With PET-MAD-S 1.6 (machine-learned potential), we obtain for HfTaNb [Imma] an E_f of -0.01 eV/atom.